a PdZn3(100) slab (space group I4/mmm) (7.5 Å film) was studied in PBEsol, where its average nearest-neighbour interatomic distance equals 2.615 Å, its film thickness measured between the outermost atomic centers equals 5.801 Å and its shortest nearest-neighbor distance equals 2.551 Å. Within HSE06, a BaZnTiSe4(100) slab (space group P4/nbm) (12.2 Å film) is found to have an average nearest-neighbour interatomic distance of 2.542 Å, a film thickness measured between the outermost atomic centers of 10.96 Å and a shortest nearest-neighbor distance of 2.380 Å. The (11-20) surface of Hf2AlN (space group R-3m) (9.5 Å film) was studied in r2SCAN, where its average nearest-neighbour interatomic distance equals 2.348 Å, its film thickness measured between the outermost atomic centers equals 7.911 Å and its shortest nearest-neighbor distance equals 2.096 Å. Within r2SCAN, a PdIn2(100) slab (space group I4/mcm) (9.8 Å film) is found to have an average nearest-neighbour interatomic distance of 2.753 Å, a film thickness measured between the outermost atomic centers of 8.584 Å and a shortest nearest-neighbor distance of 2.744 Å. an Ag5Te2Se(010) slab (space group C2/c) (13.4 Å film) was studied in r2SCAN, where its average nearest-neighbour interatomic distance equals 2.631 Å, its film thickness measured between the outermost atomic centers equals 10.81 Å and its shortest nearest-neighbor distance equals 2.468 Å. An isolated sheet of Hf3Zr2S4Se6 (space group Cm) (1 layer) was studied in HSE06+D3, where its average nearest-neighbour interatomic distance equals 2.596 Å, its height difference Δz between the highest and lowest atoms equals 3.260 Å, its cell length a equals 3.711 Å and its cell length b equals 32.11 Å. Within r2SCAN, a Hf2Ni2Au(100) slab (space group P4/mbm) (3.5 Å film) is found to have an average nearest-neighbour interatomic distance of 2.570 Å, a film thickness measured between the outermost atomic centers of 2.054 Å and a shortest nearest-neighbor distance of 2.504 Å. Within PBEsol, a (010) film of AlCu (about 8 Å thick (on the ordered crystal's own axes), with Sn for the outermost Al) is found to have an average nearest-neighbour interatomic distance of 2.479 Å, a height difference Δz between the highest and lowest atoms of 6.822 Å and a distance from a substituent to the closest unsubstituted atom of the slab of 2.542 Å. Within PBEsol, a GdCu2Ge2(100) slab (space group I4/mmm) (6.0 Å film) is found to have an average nearest-neighbour interatomic distance of 2.506 Å, a film thickness measured between the outermost atomic centers of 4.450 Å and a shortest nearest-neighbor distance of 2.352 Å. Within r2SCAN, a Sr2CaAu(010) slab (space group Pnma) (15.5 Å film) is found to have an average nearest-neighbour interatomic distance of 3.107 Å, a film thickness measured between the outermost atomic centers of 14.13 Å and a shortest nearest-neighbor distance of 2.980 Å. Within HSE06, a Cd4HgS4Se(11-20) slab (space group R3m) (8.3 Å film) is found to have an average nearest-neighbour interatomic distance of 2.497 Å, a film thickness measured between the outermost atomic centers of 7.012 Å and a shortest nearest-neighbor distance of 2.465 Å. a Ni4AgAl5(110) slab (space group P4/mmm) (4.1 Å film) was studied in r2SCAN, where its average nearest-neighbour interatomic distance equals 2.472 Å, its film thickness measured between the outermost atomic centers equals 2.304 Å and its shortest nearest-neighbor distance equals 2.390 Å. The (11-20) surface of LaZnPS (space group R-3m) (8.6 Å film) was studied in HSE06, where its average nearest-neighbour interatomic distance equals 2.545 Å, its film thickness measured between the outermost atomic centers equals 7.488 Å and its shortest nearest-neighbor distance equals 2.367 Å. The (100) surface of CaAg4Zn2 (space group I4/mmm) (10.4 Å film) was studied in r2SCAN, where its average nearest-neighbour interatomic distance equals 2.751 Å, its film thickness measured between the outermost atomic centers equals 9.604 Å and its shortest nearest-neighbor distance equals 2.617 Å. The (001) surface of BaAsF (space group Cmcm) (10.8 Å film) was studied in r2SCAN, where its average nearest-neighbour interatomic distance equals 2.516 Å, its film thickness measured between the outermost atomic centers equals 8.581 Å and its shortest nearest-neighbor distance equals 2.348 Å. The (010) surface of Cu2SnS3 (space group Imm2) (17.1 Å film) was studied in r2SCAN, where its average nearest-neighbour interatomic distance equals 2.289 Å, its film thickness measured between the outermost atomic centers equals 15.65 Å and its shortest nearest-neighbor distance equals 2.227 Å. a Rb2NaRhF6(110) slab (space group Fm-3m) (12.0 Å film) was studied in HSE06, where its average nearest-neighbour interatomic distance equals 2.176 Å, its film thickness measured between the outermost atomic centers equals 11.59 Å and its shortest nearest-neighbor distance equals 1.937 Å. A sheet of Hf4ZrS5Se5 (space group Cm) (1 layer) was studied in HSE06+D3, where its average nearest-neighbour interatomic distance equals 2.578 Å, its height difference Δz between the highest and lowest atoms equals 3.030 Å, its cell length a equals 3.691 Å and its cell length b equals 31.94 Å. A (110) surface slab of W3GeSi5 (about 9 Å thick, with Sn for the outermost Ge) was studied in PBEsol, where its average nearest-neighbour interatomic distance equals 2.529 Å, its height difference Δz between the highest and lowest atoms equals 8.224 Å and its distance from a substituent to the closest unsubstituted atom of the slab equals 2.742 Å. a KMnTe2(100) slab (space group I-4m2) (8.5 Å film) was studied in PBEsol, where its average nearest-neighbour interatomic distance equals 2.817 Å, its film thickness measured between the outermost atomic centers equals 7.469 Å and its shortest nearest-neighbor distance equals 2.495 Å. a Co3Cu2(10-11) slab (space group R-3m) (6.4 Å film) was studied in r2SCAN, where its average nearest-neighbour interatomic distance equals 2.414 Å, its film thickness measured between the outermost atomic centers equals 5.746 Å and its shortest nearest-neighbor distance equals 2.368 Å. Within r2SCAN, a V4GeSiN2(11-20) slab (space group P-6m2) (5.9 Å film) is found to have an average nearest-neighbour interatomic distance of 2.073 Å, a film thickness measured between the outermost atomic centers of 4.829 Å and a shortest nearest-neighbor distance of 1.872 Å. a Nb2VW(110) slab (space group Fm-3m) (9.0 Å film) was studied in r2SCAN, where its average nearest-neighbour interatomic distance equals 2.676 Å, its film thickness measured between the outermost atomic centers equals 6.690 Å and its shortest nearest-neighbor distance equals 2.645 Å. The (010) surface of SnGe3Se3Te (space group Cm) (10.1 Å film) was studied in r2SCAN, where its average nearest-neighbour interatomic distance equals 2.560 Å, its film thickness measured between the outermost atomic centers equals 8.290 Å and its shortest nearest-neighbor distance equals 2.322 Å.